Computed values

* MgCd3Hg2S6 in P3m1, trigonal: r2SCAN meta-GGA directionally averaged hole effective mass (harmonic mean) 0.330 m₀
* Mg2GeZnO4 in Pmm2: optB88-vdW directionally averaged hole effective mass (harmonic mean) 0.822 m₀
* Ga5NP3As in Imm2, orthorhombic: MS2 directionally averaged hole effective mass (harmonic mean) 0.197 m₀
* NaTlI2 in R3m, rhombohedral: r2SCAN meta-GGA directionally averaged hole effective mass (harmonic mean) 0.777 m₀